First-principles data

Q: What does rVV10 give for Mn3Si (Fm-3m) (remark: in its own antiferromagnetic order)?
A: The magnetic moment is 0.0 μB per atom.

Task: estimate the r2SCAN+D3 result for ordered scheelite-type bismuth iron molybdate (remark: D3 may have made this false; in its own antiferromagnetic order).
Answer: magnetic moment 0.0 μB per atom

Task: estimate the r2SCANh result for CuNd2BaO5 (P4/mbm, tetragonal) (remark: 4f moments left out).
Answer: magnetic moment 0.1 μB per atom

Task: estimate the hybrid DFT (HSE06) result for tetragonal dimanganese boride.
Answer: magnetic moment 2.3 μB per atom

Q: What does revTPSS give for Cd2Re2O7 (Fd-3m)?
A: The magnetic moment is 0.0 μB per atom.

Q: What does BEEF-vdW give for FeV2O4 (Fd-3m)?
A: The magnetic moment is 0.0 μB per atom.
Experimentally, it has a saturation moment per atom of 0.151 μB (spinel, 4 K).

Task: estimate the r2SCANh result for Cr2K3P3S12 (P21/c, monoclinic) (remark: in its own antiferromagnetic order).
Answer: magnetic moment 0.0 μB per atom

Q: What does hybrid DFT (HSE06) give for NbMn2 (P63/mmc) (remark: in its own antiferromagnetic order)?
A: The magnetic moment is 0.0 μB per atom.